{"compound": "baddeleyite-type hafnia", "system": "Fe_{Hf}, spin-polarized, total moment 5 μB at charge state +1 and 4 μB at charge state 0", "method": "HISS + one-dimensional multiphonon theory with HSE06 coupling", "remark": "the spin is unsure; a lower electronic state was found; the host also self-traps holes; near or past the s-wave limit, so it only shows fast capture; such values missed their lab check badly, and real capture can be far faster", "direct MPE hole capture cross section at room temperature (initial charge 0) [cm²]": 3.9e-14}